First-principles data

compound & symmetry & case & theory & remark & ΔE$_{f}$ [eV] \\
\hline
zinc-blende AlAs & F-43m & neutral As interstitial, 54-atom cell, Al-rich & PBEsol & doubtful & 4.19 \\
NaAuPbSe$_{2}$ & P$\bar{1}$, #2 & neutral Au self-interstitial, vs. pure elements, 30 atoms/cell & LDA & doubtful: it includes the strain energy of another functional's geometry & 1.05 \\